Formula  System  Functional  Remark  net number of Rh atoms deposited per unit area per cycle at 300 °C [atoms/nm²]  net number of Si atoms deposited per unit area per cycle at 300 °C [atoms/nm²]
thermal atomic layer deposition of RhSi from [RhCl(PF3)2]2 and then Si3H8 on the silicon-terminated RhSi(011) surface (MnP structure, b < a < c)  doses: 10 Pa for 2 s then 100 Pa for 10 s, with 5 s purges  a mean-field microkinetic model on r2SCAN+rVV10//rev-vdW-DF2 (worse than guessing on published processes)  this model missed its lab check; growth from the precursor alone may be false; some by-products' volatility is assumed; saturation is unsure, as dense layers rebuild the surface; self-limited growth, with solid SiP favoured  0.80  1.1